When Sn<sub>5</sub>GeSi<sub>3</sub>C [Cm, no. 8] (-4.5% biaxial strain in the (001) plane, other dimensions held) is calculated with DFT (r2SCAN) (remark: without LO-TO splitting), the highest phonon wavenumber at q = 0 (without LO–TO splitting) is 597 cm-1.
We ran DFT (r2SCAN) on ordered CaZr<sub>0.5</sub>Ti<sub>0.5</sub>O<sub>3</sub> [C2/m, no. 12] (on the lattice of Sr2ZrTiO6) (remark: without LO-TO splitting) and found that its highest phonon wavenumber at q = 0 (without LO–TO splitting) is 749 cm-1.
When ordered Ge<sub>0.5</sub>Sn<sub>0.5</sub>SSe [Pm, no. 6] (on the lattice of HfSnS2Se2) is calculated with rVV10 (remark: without LO-TO splitting), the highest phonon wavenumber at q = 0 (without LO–TO splitting) is 291 cm-1.
We ran DFT-PBEsol on Ru<sub>2</sub>Co<sub>2</sub>Ni [P2/m, no. 10] (remark: without LO-TO splitting) and found that its highest phonon wavenumber at q = 0 (without LO–TO splitting) is 281 cm-1.
We ran DFT (r2SCAN) on In3Ir2Ag [P4/mmm] (on the lattice of Cd3Ir2Ag) (remark: without LO-TO splitting) and found that its highest phonon wavenumber at q = 0 (without LO–TO splitting) is 184 cm-1.
We ran DFT-PBEsol on pyroxene-type BiGaO<sub>3</sub> (remark: without LO-TO splitting) and found that its highest phonon wavenumber at q = 0 (without LO–TO splitting) is 704 cm-1.
When LuTi2InC [P4/mmm] is calculated with PET-OMat-S (machine-learned potential) (remark: without LO-TO splitting), the highest phonon wavenumber at q = 0 (without LO–TO splitting) is 578 cm-1.
We ran HSE03 on Au<sub>2</sub>AgZn [P4/mmm, no. 123] (remark: without LO-TO splitting) and found that its highest phonon wavenumber at q = 0 (without LO–TO splitting) is 165 cm-1.
We ran DFT-PBEsol on ordered Mg<sub>0.25</sub>Cd<sub>0.75</sub>Se<sub>0.25</sub>Te<sub>0.75</sub> [Pmm2, no. 25] (+2% uniaxial strain along [010]) (remark: without LO-TO splitting) and found that its highest phonon wavenumber at q = 0 (without LO–TO splitting) is 257 cm-1.
We ran DFT (r2SCAN) on SnPb<sub>3</sub>Se<sub>2</sub>Te<sub>2</sub> [Fmm2, no. 42] (remark: without LO-TO splitting) and found that its highest phonon wavenumber at q = 0 (without LO–TO splitting) is 131 cm-1.
When Ti<sub>3</sub>Pt [Pm-3n, no. 223] (at 3 GPa) is calculated with SevenNet-0 (machine-learned potential) (remark: without LO-TO splitting), the highest phonon wavenumber at q = 0 (without LO–TO splitting) is 220 cm-1.
We ran DFT-PBEsol on ordered BaZr<sub>0.5</sub>Ti<sub>0.5</sub>O<sub>3</sub> [Fm-3m, no. 225] (-0.75% uniaxial strain along [111]) (remark: without LO-TO splitting) and found that its highest phonon wavenumber at q = 0 (without LO–TO splitting) is 783 cm-1.
We ran DFT (r2SCAN) on Rh<sub>5</sub>Zn [P4/mmm, no. 123] (+0.8% biaxial strain in the (001) plane) (remark: without LO-TO splitting) and found that its highest phonon wavenumber at q = 0 (without LO–TO splitting) is 236 cm-1.
We ran DFT (r2SCAN) on MgZr<sub>3</sub>O [Pm-3m, no. 221] (remark: without LO-TO splitting) and found that its highest phonon wavenumber at q = 0 (without LO–TO splitting) is 457 cm-1.
When HfCo<sub>3</sub>Zn<sub>2</sub> [P4/mmm, no. 123] (on the lattice of VCo3Zn2) is calculated with DFT-PBEsol (remark: without LO-TO splitting), the highest phonon wavenumber at q = 0 (without LO–TO splitting) is 295 cm-1.
When Cu<sub>2</sub>HgPbS<sub>4</sub> [I-42m, no. 121] (at 2 GPa) is calculated with SevenNet-0 (machine-learned potential) (remark: without LO-TO splitting), the highest phonon wavenumber at q = 0 (without LO–TO splitting) is 272 cm-1.
We ran DFT-PBEsol on K<sub>6</sub>O<sub>2</sub>S [P-31m, no. 162] (remark: without LO-TO splitting) and found that its highest phonon wavenumber at q = 0 (without LO–TO splitting) is 292 cm-1.
We ran hybrid DFT (HSE06) on Hf<sub>2</sub>N<sub>2</sub>Se [P6<sub>3</sub>/mmc, no. 194] (-0.75% biaxial strain in the (0001) plane) (remark: without LO-TO splitting) and found that its highest phonon wavenumber at q = 0 (without LO–TO splitting) is 652 cm-1.
We ran rVV10 on CaNaSCl [R3m, no. 160] (remark: without LO-TO splitting) and found that its highest phonon wavenumber at q = 0 (without LO–TO splitting) is 280 cm-1.
When InB<sub>4</sub>P<sub>3</sub>As<sub>2</sub> [R3m, no. 160] (at 6 GPa) is calculated with DFT (r2SCAN) (remark: without LO-TO splitting), the highest phonon wavenumber at q = 0 (without LO–TO splitting) is 797 cm-1.
We ran DFT-PBEsol on ordered BeZnS<sub>1.75</sub>Se<sub>0.25</sub> [P3m1, no. 156] (remark: without LO-TO splitting) and found that its highest phonon wavenumber at q = 0 (without LO–TO splitting) is 619 cm-1.
We ran DFT-PBEsol on GaAl2Sb3 [I-4m2] (remark: without LO-TO splitting) and found that its highest phonon wavenumber at q = 0 (without LO–TO splitting) is 334 cm-1.
When Cd<sub>2</sub>AlBiO<sub>6</sub> [R3, no. 146] is calculated with MACE-MPA-0 (machine-learned potential) (remark: without LO-TO splitting), the highest phonon wavenumber at q = 0 (without LO–TO splitting) is 588 cm-1.
When CrB-type vanadium monoboride (-1.2% biaxial strain in the (100) plane) is calculated with PET-OMAD-S (machine-learned potential) (remark: without LO-TO splitting), the highest phonon wavenumber at q = 0 (without LO–TO splitting) is 809 cm-1.